Within transition-state theory on optB88-vdW//r2SCAN+rVV10, the reaction [C2H2N3]* + HfCl4 → Cl* + [C2H2N3]HfCl3 at a full inhibitor layer of 1,2,4-triazole (bound by triazole + OH* → C2H2N3* + H2O; 3.4 per nm²) on amorphous SiO2 surface with an OH density of 4.1 nm⁻² (1.45 nm² cell, gas at 10 Pa) (remark: not checked against measurements; an unconfirmed saddle; one patch of a glass that a learned potential made; the slab has a lower form; with estimated vibrations) is found to have a Arrhenius activation energy of the reaction from the adsorbed state (250 °C) of 1.73 eV, a log10 of the rate constant of the reaction from the adsorbed state in s⁻¹ (250 °C) of -3.5, a log10 of the reverse rate constant in s⁻¹ (250 °C) of 4.1 and a log10 of the reaction probability per collision (250 °C) of -6.5.